DFT results

transition-state theory on optB88-vdW//r2SCAN+rVV10 run on amorphous WO3 with 4.1 OH per nm² (a model of tungsten's native oxide), reaction O-H* + Hf(NMe2)4 → O-Hf(NMe2)3* + HNMe2 (Hf(NMe2)4 = tetrakis(dimethylamido)hafnium) at a full inhibitor layer of trimethoxy(propyl)silane (bound by Si(nPr)(OMe)3 + H* → SiC5H13O2* + CH4O; 2.0 per nm²), 1.46 nm² cell, gas at 10 Pa (remark: not checked against measurements; from a constrained structure, not a true saddle; its electronic state is in doubt; one patch of a glass that a learned potential made; with estimated vibrations) finished: log10 of the net rate per site in s⁻¹ at 150 °C, ignoring competing reactions = -10.3, log10 of the net rate per site in s⁻¹ at 250 °C, ignoring competing reactions = -9.3, log10 of the net rate per site in s⁻¹ at 350 °C, ignoring competing reactions = -8.7
RPBE//r2SCAN+rVV10 run on clean W(110) surface after uptake of 28.3 O atoms/nm², removal of one surface atom as WO2(g), surface area of 0.85 nm² per cell (remark: not checked against measurements; a rebuilt layer, which a real surface needn't reach; an upper bound) finished: lowest removal energy found among the sites, with any ligands supplied by the surface = 5.87 eV
RPBE ΔSCF on r2SCAN+rVV10 geometries run on uncovered (111) face of copper, C atom (in C8H8O2Ru; bonded to H, 2 C and Ru; one of 4 alike) of reacted tricarbonyl(1,3-cyclohexadiene)ruthenium (split into C8H8O2Ru (on Cu) and CO (on Cu)), adsorbate coverage of 1.14 per nm² (remark: not checked against measurements; other products may be lower) finished: core-level C 1s binding-energy shift (relative to C bonded to H, 2 C and Ru in gaseous Ru(chd)(CO)3, 1.43, 1.51 and 2.22 Å from its heavy neighbours, after adding the adsorbate-free surface's work function) = -1.51 eV
ωB97M-V//ωB97X-D3(BJ) run on gas-phase dissociative ionization e⁻ + GaMe(OAc) → Ga(OAc) + CH3⁺ + 2 e⁻ (remark: not checked against measurements) finished: thermochemical threshold Eth(0 K) = 10.75 eV
r2SCAN ΔSCF on r2SCAN+rVV10 geometries run on bare Rh(111), N atom (bonded to 2 C and Ta, and to Rh of the surface; one of 3 alike) of intact adsorbed Ta(NMe2)5, coverage 1.01 per nm² (remark: its lab check passed, but had no case like this; at best metastable, as a reacted form is lower) finished: binding energy of the N 1s photoemission line (zero at the Fermi level, calibrated using one measured line) = 398.38 eV
DFT-r2SCAN run on interstitial H in amorphous InGaZnO4 of low density (4.75 g/cm³), charge -1, with H bonded to Zn at 1.71 Å, In at 1.81 Å, and 2.57 Å from the nearest O (remark: a learned potential made the glass; this method's wavenumbers just missed their lab check) finished: frequency of the highest harmonic H mode = 1577 cm⁻¹, net atomic charge of H from Bader analysis = -0.40 e
r2SCAN+rVV10 run on restructured bare (001) surface of monoclinic HfO₂ following uptake of 0.9 HCl per nm², surface area of 1.05 nm² per cell (remark: from a provisional projection) finished: mean ICOHP of the intact Hf–O back bonds before modification, for surface Hf bonded to 1 Cl of the added atoms = -5.24 eV, final-state average ICOHP of the unbroken back bonds to O of surface Hf atoms having 1 added Cl neighbors = -4.76 eV
ωB97X-D3(BJ) run on gaseous Ga(vinyl)3⁻, doublet, anion of: trivinylgallium finished: zero-point energy EZP = 3.356 eV
detailed balance with unit sticking on r2SCAN+rVV10//rev-vdW-DF2 run on cyclo[C(CH2CH3)(SiH3)CHCHCHCH] adsorbed on Si-terminated NiSi2(111) (remark: the same calculation in rev-vdW-DF2 missed its lab check on binding energies) finished: log10(kd/s⁻¹) for desorption at 200 °C = 8.7, log10(kd/s⁻¹) for desorption at 300 °C = 10.4, log10(kd/s⁻¹) for desorption at 400 °C = 11.6
PBEsol ΔSCF on r2SCAN geometries run on diamond cubic Si (Fd-3m), Al on Si's site next to interstitial C, charge -1, atom: C with 3 Si at 1.76 to 1.80 Å, part of the defect (remark: such values missed their lab check; one k-point can split like atoms by about 0.3 eV) finished: C 1s core-level shift with respect to C_Si in the 0 charge state = -2.65 eV
a collision-limit estimate on ωB97M(2)//PBE0-D3(BJ) run on gas-phase reaction YCl3(NCMe) → YCl3 + MeCN, NCMe: acetonitrile (remark: not checked against measurements) finished: maximum possible log10 k∞ at 200 °C, k∞ in s⁻¹ = 2.2, maximum possible log10 k∞ at 300 °C, k∞ in s⁻¹ = 4.7, maximum possible log10 k∞ at 400 °C, k∞ in s⁻¹ = 6.5
DFT-r2SCAN run on alpha-quartz silica (P3₂21), complex formed by the H interstitial and a S substitutional on O, defect charge of -1 finished: Bader effective charge of an individual Si atom at a distance of 0.5 Å from the defect center = 3.09 e, Bader effective charge of an individual O atom at a distance of 1.6 Å from the defect center = -1.62 e, Bader effective charge of an individual O atom at a distance of 1.7 Å from the defect center = -1.63 e, Bader effective charge of an individual O atom at a distance of 1.8 Å from the defect center = -1.62 e, Bader effective charge of an individual Si atom at a distance of 3.0 Å from the defect center = 3.22 e, mean Bader charge on 2 Si atoms at 3.1 Å from the defect centre = 3.23 e